First-principles data

Cs₈Mg₄SbAs₃I₄ (P1) was studied in AM05 (remark: doubtful: it includes the strain energy of another functional's geometry), where its energy of mixing from Cs2MgAsI and Cs2MgSbI in the Ima2 structure equals 0.034 meV/atom.